| crystal | space group | system | method | remark | result |
|---|---|---|---|---|---|
| Ba2 O8 Pt3 | R-3m, #166 | - | SevenNet-0 (machine-learned potential) | - | shear modulus (Hill average) 19.84 GPa; Young's modulus (Hill average) 55.56 GPa; elastic constant C11 144.7 GPa; elastic constant C12 88.91 GPa; elastic constant C13 71.00 GPa; elastic constant C33 103.6 GPa |
| As1 Ga6 P5 | C2, #5 | - | GLLB-SC | - | computed band gap 2.28 eV |
| S4 Sn1 Zr1 | P2/m, #10 | sheet, 2 layers | rev-vdW-DF2 | doubtful: the gap is so narrow that the bands may be crossed or inverted | computed smallest direct gap 0.832 eV |
| LiCr3O8 | Pnnm | neutral Cr vacancy (4-fold site), 48-atom cell, from the pure elements | r²SCAN | not the ground state | formation energy 9.29 eV |
| ordered MgS0.75Te0.25 | Amm2, #38 | - | DFT-LDA | - | volume 24.8 Å³ per atom |
| Br1 Cl5 Pb3 | - | sheet | GGA-PBE | - | ionization potential 7.25 eV |
| ordered Al1.5Ga0.5O3 | R3, #146 | - | r²SCAN | doubtful: it includes the strain energy of another functional's geometry | formation energy -3.05 eV per atom |
| Ge1 Si1 Sn1 | Cm, #8 | - | HSE | doubtful: the step to a band edge, which was taken from another method's bands, may not hold here | computed smallest direct gap 0.676 eV |
| Ge1 Pd1 Pt1 Si1 | Cm, #8 | - | r²SCAN | doubtful: it includes the strain energy of another functional's geometry | formation energy -0.52 eV per atom |
| rock-salt ZnO(001) surface | - | 6.4 Å film | DFT-LDA | doubtful: it includes the strain energy of another functional's geometry | surface energy 0.99 J/m² |
| Nb1 S4 W1 | C2/m, #12 | sheet, 2 layers | PBE+D3(BJ) | - | cleavage energy 0.58 J/m² |
| Mo4S3Se4Te | Cm | neutral Se vacancy (site 4 of 4), 24-atom cell, from the pure elements | PET-MAD-S 1.6+D3(BJ) (machine-learned potential) | - | formation energy 2.87 eV |